DFT results

| crystal | space group | system | functional | remark | result |
|---|---|---|---|---|---|
| Rb2AuCl | R-3m | neutral vacant chlorine site (Va_Cl), 28-atom supercell, elemental reference states | PBEsol+D3(BJ) | doubtful: the run may have ended in a false, metastable or unconverged electronic or spin state | formation energy E_f 4.85 eV |
| CsKAgSb | P21/m | neutral antimony self-interstitial (Sb_i), 32-atom supercell | CAM-B3LYP | doubtful | calculated largest energy gap near the Fermi level 2.822 eV; calculated electronic gap between occupied and empty levels 2.822 eV |
| CoCu | R-3m | gold-on-copper substitution (Au_Cu) (next to 3 Co and 9 Cu), 25% Au-doped | DFT (PBEsol) | - | density of states N(E) averaged over approximately EF ± 0.4 eV 0.738 states/eV per atom; spin polarization ratio near the Fermi energy -55.48 %; total spin moment per cell 6.556 μB; maximum local spin moment 1.732 μB |
| CaAg5F8 | I-4 | carbon-on-fluorine substitution (C_F) (2-fold site), 1/16 substitution | DFT (PBEsol) | - | average distance from the dopant site to its nearest neighbor 1.967 Å; ΔV_atom/V_atom -1.154 % |